Computed values

PBEsol gives rhombohedral ordered In0.8Al0.2P0.8As0.2 (R3m) (-2% biaxial strain in the (11-20) plane) a reciprocal of the direction-averaged inverse hole effective mass of 0.154 m_0, an E_strain of 8.301 meV/atom and a ⟨σ_∥⟩ (tension positive) of -2.675 GPa.
HISS predicts that C10F22 (P-1) (remark: doubtful) has a reciprocal of the direction-averaged inverse hole effective mass of 4.473 m_0.
r2SCAN+rVV10 gives tetragonal AgPbSeF (P4/nmm) (-1% biaxial strain in the (001) plane) a reciprocal of the direction-averaged inverse hole effective mass of 0.657 m_0.
PBEsol gives orthorhombic WGeO4 (Pnna) (+1% biaxial strain in the (001) plane) (remark: doubtful) a reciprocal of the direction-averaged inverse hole effective mass of 2.710 m_0.
PBEsol predicts that CaIrO3-type Al2O3 (Cmcm) (at 6 GPa) has a reciprocal of the direction-averaged inverse hole effective mass of 1.049 m_0.
HSE06 predicts that tetragonal Fr2NiH4 (I4/mmm) (remark: doubtful) has a reciprocal of the direction-averaged inverse hole effective mass of 8.021 m_0.
HSE06 gives tetragonal In7AsSb6 (I-4m2) (remark: doubtful: the gap is so narrow that the bands may be inverted) a reciprocal of the direction-averaged inverse hole effective mass of 0.039 m_0.
PBEsol predicts that tetragonal KAlTe2 (P4_2/m) (+3% biaxial strain in the (001) plane, other dimensions held) has a reciprocal of the direction-averaged inverse hole effective mass of 0.916 m_0, an E_strain of 2.130 meV/atom and a ⟨σ_∥⟩ (tension positive) of 0.330 GPa.
LDA predicts that triclinic C22H12S4 (P-1) (at 1 GPa) has a reciprocal of the direction-averaged inverse hole effective mass of 4.174 m_0.
PBEsol predicts that K4Te3Se (Pm) has a reciprocal of the direction-averaged inverse hole effective mass of 0.531 m_0, a Voigt–Reuss–Hill shear modulus of 10.24 GPa, a VRH-averaged elastic modulus E of 25.68 GPa, a median photon energy of the optical transitions of 2.959 eV and a ν_H of 0.254.
r2SCAN gives monoclinic SrTa2V2O11 (Cm) (remark: doubtful) a reciprocal of the direction-averaged inverse hole effective mass of 2.785 m_0.
PBEsol gives trigonal PbCd2SeTe2 (P3m1) (at 0.5 GPa) a reciprocal of the direction-averaged inverse hole effective mass of 0.297 m_0.
MS2 predicts that trigonal Al3B3P4As2 (P3m1) has a reciprocal of the direction-averaged inverse hole effective mass of 0.376 m_0.
TASK predicts that monoclinic Ag2HgSiSeTe3 (Cm) has a reciprocal of the direction-averaged inverse hole effective mass of 0.230 m_0.
r2SCAN gives Ag2SnSe2Te (Cmc21) (remark: doubtful: the gap is so narrow that the bands may be inverted) a reciprocal of the direction-averaged inverse hole effective mass of 0.358 m_0.
r2SCAN gives Ca4Mg2As2BiSb (Cm) a reciprocal of the direction-averaged inverse hole effective mass of 0.475 m_0.
LDA predicts that orthorhombic C6H2Br2N2O (P2_12_12_1) (remark: doubtful) has a reciprocal of the direction-averaged inverse hole effective mass of 5.627 m_0.
r2SCAN predicts that NaLi2AgI4 (Aem2) has a reciprocal of the direction-averaged inverse hole effective mass of 1.167 m_0 and an energy relative to the ordered I-42m structure of -1.139 meV/atom.
WC predicts that monoclinic Cs2PdHg2Cl8 (C2/m) has a reciprocal of the direction-averaged inverse hole effective mass of 1.967 m_0.
LDA predicts that Sr2CoH5 (I4mm) has a reciprocal of the direction-averaged inverse hole effective mass of 1.141 m_0, a Voigt–Reuss–Hill shear modulus of 32.89 GPa, a VRH-averaged elastic modulus E of 81.51 GPa, an elastic stiffness c11 of 88.21 GPa and an elastic stiffness c12 of 40.59 GPa.
LDA gives orthorhombic C2H6Cl5TaTe (Cmc2_1) (at 4 GPa) a reciprocal of the direction-averaged inverse hole effective mass of 1.265 m_0.
LDA predicts that Cu2PbGeS2Se2 (C2) has a reciprocal of the direction-averaged inverse hole effective mass of 0.648 m_0.
TASK gives AuGaS2 (P42/m) (remark: doubtful) a reciprocal of the direction-averaged inverse hole effective mass of 1.460 m_0.
PBEsol gives triclinic ordered Cs0.5Rb0.5InBr2 (P1) a reciprocal of the direction-averaged inverse hole effective mass of 0.598 m_0 and a total energy minus that of the C2 configuration in which 100% of pairs are unlike of -2.776 meV/atom.
GLLB-SC predicts that rhombohedral Sb2S3 (R-3c) (at 0.5 GPa) has a reciprocal of the direction-averaged inverse hole effective mass of 0.878 m_0.
r2SCAN gives trigonal In2Al4As5Sb (P3m1) (+1% biaxial strain in the (0001) plane, other dimensions held) a reciprocal of the direction-averaged inverse hole effective mass of 0.258 m_0, an E_strain of 2.484 meV/atom and a ⟨σ_∥⟩ (tension positive) of 1.532 GPa.
PBEsol predicts that rhombohedral TlAg2BiCl6 (R-3) (remark: doubtful) has a reciprocal of the direction-averaged inverse hole effective mass of 2.357 m_0.
PBEsol predicts that rhombohedral LaInS2 (R-3m) (-3% biaxial strain in the (0001) plane) has a reciprocal of the direction-averaged inverse hole effective mass of 0.346 m_0, an E_strain of 11.50 meV/atom and a ⟨σ_∥⟩ (tension positive) of -2.152 GPa.
r2SCAN gives monoclinic ordered GeSe0.25Te0.75 (Pm) (+0.8% uniaxial strain along [100]) a reciprocal of the direction-averaged inverse hole effective mass of 0.117 m_0.
PBEsol predicts that Mg3WN4 (C2/m) (+1% biaxial strain in the (001) plane, other dimensions held) has a reciprocal of the direction-averaged inverse hole effective mass of 0.758 m_0, an E_strain of 1.666 meV/atom and a ⟨σ_∥⟩ (tension positive) of 2.355 GPa.
PBEsol predicts that trigonal Au2TiF6 (P-31m) (remark: doubtful) has a reciprocal of the direction-averaged inverse hole effective mass of 2.692 m_0.
r2SCAN+D3(BJ)-ATM predicts that C10H6Cl2N2S2 (P-1) (at 1 GPa) (remark: doubtful) has a reciprocal of the direction-averaged inverse hole effective mass of 4.744 m_0.